DFT results

monoclinic ordered Cd0.75Zn0.25S0.5Te0.5 (#6) by DFT (PBE) → mean bond length at the Te site for 4-fold coordination 2.783 Å
monoclinic ordered ZnSe0.5Te0.25S0.25 (#6), 1/1 superlattice by DFT (PBEsol) → mean bond length at the Te site for 4-fold coordination 2.574 Å, mean bond length at the S site for 4-fold coordination 2.359 Å